{"formula": "TiW2NbSe8", "sg": "P-6m2, No. 187", "case": "indium dopant on a tungsten site, with 25% indium", "xc": "LDA", "density of electronic states g(E) within roughly 0.4 eV on either side of the Fermi level [states/eV per atom]": 0.426}
{"formula": "Au4InSnSb2", "sg": "I4/mmm, No. 139", "case": "cadmium dopant on a gold site (next to 2 In, 2 Sb and 2 Sn), 1 of 16 replaced", "xc": "LDA", "density of electronic states g(E) within roughly 0.4 eV on either side of the Fermi level [states/eV per atom]": 0.469}
{"formula": "AgCu4Al3", "sg": "P3m1, No. 156", "case": "gold dopant on a copper site (next to 6 Al and 6 Cu), with 6.25% gold", "xc": "GAM", "density of electronic states g(E) within roughly 0.4 eV on either side of the Fermi level [states/eV per atom]": 0.285}
{"formula": "Sr2MgIr3Sb4", "sg": "P-4m2, No. 115", "case": "neutral missing antimony atom (site 1 of 3), calculated in a cell of 30 atoms", "xc": "r2SCAN", "density of electronic states g(E) within roughly 0.4 eV on either side of the Fermi level [states/eV per atom]": 0.532}
{"formula": "TiAlNb2C4", "sg": "P-1, No. 2", "case": "neutral missing carbon atom (next to 1 Al, 3 Nb and 2 Ti), calculated in a cell of 32 atoms", "xc": "LDA", "density of electronic states g(E) within roughly 0.4 eV on either side of the Fermi level [states/eV per atom]": 0.272}
{"formula": "ZrTi3N4", "sg": "Pmmm", "xc": "SCAN+rVV10", "density of electronic states g(E) within roughly 0.4 eV on either side of the Fermi level [states/eV per atom]": 0.402}
{"formula": "rock-salt zirconium nitride", "sg": "Fm-3m, No. 225", "case": "selenium dopant on a nitrogen site, 1 of 27 replaced", "xc": "PBEsol", "density of electronic states g(E) within roughly 0.4 eV on either side of the Fermi level [states/eV per atom]": 0.333}
{"formula": "MgPd4As2", "sg": "P1, No. 1", "case": "neutral arsenic-on-magnesium antisite (12-fold site), calculated in a cell of 28 atoms", "xc": "PBEsol", "density of electronic states g(E) within roughly 0.4 eV on either side of the Fermi level [states/eV per atom]": 0.417}
{"formula": "PdZn5", "sg": "P-62m", "case": "neutral Zn vacancy (next to 2 Pd and 10 Zn), 36-atom cell", "xc": "PBEsol", "density of electronic states g(E) within roughly 0.4 eV on either side of the Fermi level [states/eV per atom]": 0.275}
{"formula": "TiTa2VSi8", "sg": "C2, No. 5", "xc": "rev-vdW-DF2", "density of electronic states g(E) within roughly 0.4 eV on either side of the Fermi level [states/eV per atom]": 0.462}
{"formula": "HfZr2Ti5N8", "sg": "R3m, No. 160", "xc": "LDA", "density of electronic states g(E) within roughly 0.4 eV on either side of the Fermi level [states/eV per atom]": 0.396}
{"formula": "Ru2Ni3CuAl6", "sg": "P4mm, No. 99", "case": "neutral nickel-on-copper antisite, calculated in a cell of 48 atoms", "xc": "AM05", "density of electronic states g(E) within roughly 0.4 eV on either side of the Fermi level [states/eV per atom]": 0.455}
{"formula": "CaPtPb2O6", "sg": "Cmmm, No. 65", "case": "neutral calcium-on-lead antisite, calculated in a cell of 30 atoms", "xc": "vdW-DF2", "density of electronic states g(E) within roughly 0.4 eV on either side of the Fermi level [states/eV per atom]": 0.506}
{"formula": "tungsten diboride", "sg": "R-3m, No. 166", "case": "titanium dopant on a tungsten site, with 12.5% titanium", "xc": "HSE06", "density of electronic states g(E) within roughly 0.4 eV on either side of the Fermi level [states/eV per atom]": 0.220}
{"formula": "ZrPd7As2", "sg": "Fmmm, No. 69", "case": "gold dopant on a palladium site (12-fold site), 1 of 21 replaced", "xc": "PBEsol", "density of electronic states g(E) within roughly 0.4 eV on either side of the Fermi level [states/eV per atom]": 0.457}
{"formula": "Ti2Cu3Al3", "sg": "Pmmm, No. 47", "case": "neutral missing aluminum atom (site 2 of 3), calculated in a cell of 32 atoms", "xc": "PBEsol", "density of electronic states g(E) within roughly 0.4 eV on either side of the Fermi level [states/eV per atom]": 0.739}